r²SCAN+rVV10 predicts that Rh₂MgGe [Fm-3m] has a bulk modulus B0 of 189 GPa.
DFT (r2SCAN) gives Sc6Sb5Te [C2/m] a bulk modulus B0 of 70 GPa.